We ran HSE on interstitial H near the interface of pseudomorphic Al0.25Ga0.75As on GaAs(001) (5.6 Å into the Al0.25Ga0.75As from interface 1, bonded to 1 As + 1 Ga at charge +1, bonded to 1 Al at charge -1) (remark: one site in one model; its depth differs with its charge; this method missed its lab check) and found that its energy of the +1/-1 transition level relative to the valence-band edge of GaAs is 0.65 eV, its depth of the (+1/-1) level below the GaAs conduction band minimum is 0.59 eV, its energy of the +1/-1 transition level relative to the valence-band edge of Al0.25Ga0.75As is 0.79 eV and its depth of the (+1/-1) level below the Al0.25Ga0.75As conduction band minimum is 0.78 eV.
We ran HSE on an As vacancy with added 2 H near the interface of Al2O3 on Ga-terminated GaAs(001) (1.7 Å into the GaAs from interface 1, the upper cation-terminated (001) face of GaAs against Al2O3) (remark: one site in one model; a metastable level; the passivant doesn't stay bonded at the defect; the defect moves or rebonds away from this site; includes a wider rearrangement of the stack; its depth differs with its charge; this method missed its lab check) and found that its energy of the +3/+2 transition level relative to the valence-band edge of GaAs is 0.52 eV.
We ran HSE on a near-interfacial O vacancy in the HfO2/GaAs(001) heterostructure (Ga-terminated substrate) (1.1 Å into the amorphous HfO2 from interface 2, the lower cation-terminated (001) face of GaAs against HfO2, at a site bonded to 1 Ga + 2 Hf) (remark: one site in one model; a metastable level; this method missed its lab check) and found that its energy of the +1/0 transition level relative to the valence-band edge of GaAs is 0.25 eV, its depth of the (+1/0) level below the GaAs conduction band minimum is 1.00 eV, its E_t − E_v (+1/0), a-HfO2 is 2.44 eV and its trap level (+1/0) below E_C of a-HfO2 is 3.11 eV.